Computed values

Formula  System  Theory  Remark  Be 1s XPS shift due to final-state effects (referenced to beryllium substituting for gallium in the -1 charge state) [eV]
GaAs  defect pair of an arsenic-on-gallium antisite and beryllium at the gallium position (AsGa–BeGa), charge -1, atom: Be with 4 As at 2.29 Å, part of the defect  r2SCAN ΔSCF  such values missed their lab check, which had only other elements; one k-point can split like atoms by about 0.3 eV; functionals differ on Be's initial-state shifts; less sure, as charge may have moved towards the hole  -0.02